Computed values

r²SCAN run on low-density a-InGaZnO₄ (ρ = 5.24 g/cm³), O atom (bonded to 2 In, 1 Ga and 1 Zn; 3.86 Å from the defect) at interstitial H (charge -1; as a hydroxyl; nearest metals Zn at 2.5 Å, Ga at 2.7 Å, In at 2.9 Å, Ga at 3.3 Å and Ga at 3.6 Å) (remark: not checked against measurements; a learned potential made the glass; metals trap two of the electrons, and in HSE06 such forms are almost never as stable as charge +1; includes a lasting rearrangement of the glass; without the cell's charged background, about 0.2 eV higher per unit of positive charge; with the core hole its sign may differ) finished: initial-state O 1s binding-energy shift (relative to its element's mean in the defect-free film) = 0.04 eV, initial-state O 1s binding-energy shift (relative to the same atom without the defect) = 0.26 eV